Calculated properties

Calculations on a neutral Cd interstitial in CdO (space group F-43m) (32-atom cell, O-rich) with SevenNet-l3i5 (machine-learned potential) yield a defect formation enthalpy ΔH_f of 4.14 eV.

With MACE-MPA-0 (machine-learned potential), we obtain for a neutral O vacancy (next to 3 Si) in TiSiO4 (space group C2/m) (36-atom cell, from the pure elements) a defect formation enthalpy ΔH_f of 3.09 eV.

Calculations on neutral antisite Sc on the Y sublattice in orthorhombic N3Sc2Y (space group Pmmm) (supercell size: 24 atoms, reference: pure elements) with DFT (LDA) (remark: doubtful: it includes the strain energy of another functional's geometry) yield a defect formation enthalpy ΔH_f of -0.60 eV.

Calculations on a neutral Zr vacancy in tetragonal C2HfZr (space group P4/mmm) (supercell size: 32 atoms, reference: pure elements) with DFT-PBE yield a defect formation enthalpy ΔH_f of 8.88 eV.

Calculations on a neutral N-on-Al antisite in AlGaN2 (space group P3m1) (36-atom cell, from the pure elements) with DFT-r2SCAN (remark: doubtful: it includes the strain energy of another functional's geometry) yield a defect formation enthalpy ΔH_f of 9.98 eV.

Calculations on neutral antisite In on the Y sublattice (site 4 of 4) in trigonal AlInN6Y4 (space group P3m1) (supercell size: 36 atoms, reference: pure elements) with r2SCAN+rVV10 (remark: doubtful: it includes the strain energy of another functional's geometry) yield a defect formation enthalpy ΔH_f of 3.90 eV.

With PBEsol+D3, we obtain for a neutral O vacancy (site 2 of 2) in AlGaO3 (space group R32) (40-atom cell, from the pure elements) (remark: doubtful: it includes the strain energy of another functional's geometry) a defect formation enthalpy ΔH_f of 5.15 eV.

With DFT (LDA), we obtain for a neutral N vacancy in rhombohedral calcium nitride fluoride (Ca2NF) (space group R-3m) (supercell size: 28 atoms, reference: pure elements) (remark: doubtful: it includes the strain energy of another functional's geometry) a defect formation enthalpy ΔH_f of 3.91 eV.